Calculated properties

DFT (PBEsol) run on KTlAl2F8 (space group Cmmm), +2% biaxial strain in the (001) plane, other dimensions held finished: mean NN distance = 1.992 Å, shortest K nearest-neighbour distance = 2.920 Å, d_max from K to its first coordination shell = 2.920 Å
DFT (PBE) run on YInN2 (space group R-3m, No. 166), in the unit cell of ScInN2 finished: mean NN distance = 2.304 Å, average Y-site bond length (6 nearest neighbors) = 2.315 Å